DFT results

crystal & space group & case & method & remark & result \\
\hline
(101) face of α-cristobalite (SiO$_{2}$) bearing 4.9 single silanols (≡Si–OH) per square nanometre & - & reaction O-SiH2(NMe2)* + H2O → O-SiH2(OH)* + HNMe2 (co-reactant's ligand exchange; following O-H* + SiH2(NMe2)2 → O-SiH2(NMe2)* + HNMe2; the grafted Si is bonded to one O of the surface), slab area 1.63 nm² per cell & HSE06-D3(BJ)//r²SCAN+rVV10 with a ωB97M-V cluster correction & not checked against measurements & adsorption energy before reaction (negative if bound) -0.69 eV; reaction energy (from the separated reactants to the separated products) -0.07 eV; reaction energy (from the separated reactants to the adsorbed products, before desorption) -0.77 eV; desorption energy of the gaseous product 0.70 eV \\
initially bare rutile SnO2(110), after replacing 7.0 O per nm² by S & - & reaction O(surface) + H2S(g) → S(surface) + H2O(g), 1.29 nm^2 surface supercell & rev-vdW-DF2//r²SCAN+rVV10 & not checked against measurements; sensitive to the slab's thickness & mean reaction energy (from zero up to this coverage) -0.44 eV; mean reaction energy (from 4.7 per nm² up to this coverage) -0.21 eV \\
adsorbate-free InAs(110) & - & recoil ejection of As from the surface, single recoil event of 6.863 eV, outermost As knocked outward at 0° to the surface normal, 3 As-In bonds to the substrate, 1.57 nm² supercell at 0 K & r²SCAN molecular dynamics & - & kinetic energy of the As along the normal (at 142.08 fs) 0.86 eV; kinetic energy of the As along the normal (at 178.83 fs) 0.69 eV \\
bimolecular gas-phase exchange SiBr$_{4}$ + In(CH$_{3}$)$_{3}$ → SiBr$_{3}$CH$_{3}$ + In(CH$_{3}$)$_{2}$Br & - & - & PW6B95-D3(BJ)//ωB97X-D3(BJ) & not checked against measurements & activation enthalpy at 298 K (from separated reactants, singlet path) 84.0 kJ/mol \\
amorphous In-Ga-Zn oxide (In:Ga:Zn = 1:3:6) & - & O atom (neighbours Zn at 1.98 Å (which has 4 O), Zn at 2.03 Å (5 O), Zn at 2.05 Å (4 O), In at 2.18 Å (5 O)), defect-free, quenched sample 8, 1 eV broadening, energy scale calibrated to ZnO's measured peak & r²SCAN with half a core hole & not checked against measurements; a learned potential made the glass & peak cross-section of the O K-edge absorption (1st of 3 peaks) 1.22 Mb; peak cross-section of the O K-edge absorption (2nd of 3 peaks) 0.92 Mb; peak cross-section of the O K-edge absorption (3rd of 3 peaks) 0.45 Mb \\
cubic O$_{3}$Y$_{2}$ & - & (Ge$_{Y}$–Ca$_{Y}$) defect complex, ground-state structure at each charge state q & DD-r²SCAN & not checked against measurements & relaxation volume (charge +2, Fermi level at the valence band top) -3.0 Å³; relaxation volume (charge +2, Fermi level at the conduction band bottom) 6.3 Å³ \\
SiHN(CH$_{3}$)$_{2}$(ads) → SiN(CH$_{3}$)$_{2}$(ads) + H(ads) on CoSi$_{2}$(110) with mixed Co/Si termination & - & - & harmonic transition-state theory on RPBE//rev-vdW-DF2 & - & log10 of the forward rate constant in s⁻¹ (200 °C) 12.7; log10 of the forward rate constant in s⁻¹ (300 °C) 12.8; log10 of the forward rate constant in s⁻¹ (400 °C) 12.8; log10 of the backward rate constant in s⁻¹ (300 °C, per site at unit coverages) 9.1 \\
Cu diffusion along the coincidence interface of Ru(0001) with TiN(001) & - & 16:11 coincidence cell, rotation angle 4.3°, TiN strained by 3.1% and -0.2% & RPBE & the same calculation in r2SCAN missed its lab check; an idealized interface & activation energy including any defect formation (along [2-1-10]) 3.02 eV; activation energy including any defect formation (along [01-10]) 3.02 eV; activation energy in the easiest direction minus the bulk's -1.41 eV; activation energy in the easiest direction minus the bulk's, plus the segregation energy -2.63 eV \\
clean Ag(111) surface after uptake of 6.9 S atoms/nm² & - & reaction S(g) → S(surface), 0.86 nm^2 surface supercell & rev-vdW-DF2//r²SCAN+rVV10 & r2SCAN+rVV10 missed its lab check; a rebuilt layer, which a real surface needn't reach & mean reaction energy (from zero up to this coverage) -3.63 eV \\
monoclinic HfO2 & P21/c & Ba on Hf's site next to N on O's site, charge +2, spin 1/2, on the O site with 3 Hf at a mean 2.08 Å, about C1 symmetry, nucleus: Hf with 7 O at 2.06 to 2.23 Å and 1 N at 2.67 Å, 2.67 Å from the atom with the most spin & hybrid DFT (HSE06) & the isotropic part lacks core polarization & principal ¹⁷⁷Hf hyperfine value (smallest in size) 7.00 MHz; principal ¹⁷⁷Hf hyperfine value (middle in size) 7.70 MHz; principal ¹⁷⁷Hf hyperfine value (largest in size) 13.9 MHz \\
reaction SiCl$_{4}$* → SiCl$_{3}$* + Cl* on Si-terminated Mo$_{3}$Si(110) precovered with 3.0 CO per nm² & - & cell cross-section 1.35 nm^2 & harmonic transition-state theory on optB88-vdW//rev-vdW-DF2 & the same calculation in rev-vdW-DF2 missed its lab check on clean surfaces' barriers; any barrier to entering the layer is left out; DFT didn't follow the whole path; may be too fast, as any rise to the separated fragments isn't counted & log10 of the reaction probability per collision from the gas (300 °C, if the layer doesn't block it) -2.3 \\
the gas-phase abstraction CoH(PF3)4 + H → Co(PF3)4 + H2 & - & - & r²SCAN-D4//ωB97X-D3(BJ) & the same calculation in ωB97M-V missed its lab check on activation energies; part of the path wasn't followed, so the barrier may be higher & activation enthalpy at 298 K (from separated reactants, doublet path) -61.8 kJ/mol \\